PBEsol run on ordered Zr0.5Ti0.5O2, film, in (100) orientation,, roughly 10 Å in thickness, outermost O sites occupied by S finished: electron affinity = 4.83 eV
HSE06 run on (11-20)-oriented ordered Hg0.5Zn0.5S0.5Se0.5 surface in P3m1, 8.0 Å thick film finished: electron affinity = 3.99 eV